DFT results

We ran DFT (r2SCAN) on Ca3CuZn in #12 and found that its Bader volume averaged over Ca sites is 18.3 Å^3, its Bader volume averaged over Cu sites is 40.3 Å^3 and its Bader volume averaged over Zn sites is 44.0 Å^3. When Fr2KSbI6 in #225 is calculated with r2SCAN+rVV10, the Bader volume averaged over Fr sites is 51.9 Å^3, the Bader volume averaged over K sites is 20.0 Å^3, the Bader volume averaged over Sb sites is 22.0 Å^3 and the Bader volume averaged over I sites is 56.4 Å^3. We ran r2SCAN+rVV10 on Cs2RhO3 in #63 and found that its Bader volume averaged over Cs sites is 38.5 Å^3, its Bader volume averaged over Rh sites is 24.9 Å^3 and its Bader volume averaged over O sites is 19.2 Å^3. We ran r2SCAN+rVV10 on indium selenide iodide in #156 and found that its Bader volume averaged over In sites is 17.7 Å^3, its Bader volume averaged over Se sites is 33.9 Å^3 and its Bader volume averaged over I sites is 41.6 Å^3. When ordered Hg0.5Cd0.5Cl2 in #12 is calculated with r2SCAN+rVV10, the Bader volume averaged over Hg sites is 19.6 Å^3, the Bader volume averaged over Cd sites is 15.8 Å^3 and the Bader volume averaged over Cl sites is 28.6 Å^3. When Y2Pd6Sb3 in P-62m is calculated with DFT (r2SCAN), the Bader volume averaged over Y sites is 16.7 Å^3, the Bader volume averaged over Pd sites is 20.4 Å^3 and the Bader volume averaged over Sb sites is 23.4 Å^3. We ran DFT (r2SCAN) on Ru4Ga3B2 in #123 and found that its Bader volume averaged over Ru sites is 14.8 Å^3, its Bader volume averaged over Ga sites is 11.0 Å^3 and its Bader volume averaged over B sites is 7.2 Å^3. When Li5Mn6O12 in #1 is calculated with r2SCAN+U, the Bader volume averaged over Li sites is 3.0 Å^3, the Bader volume averaged over Mn sites is 7.7 Å^3 and the Bader volume averaged over O sites is 13.2 Å^3.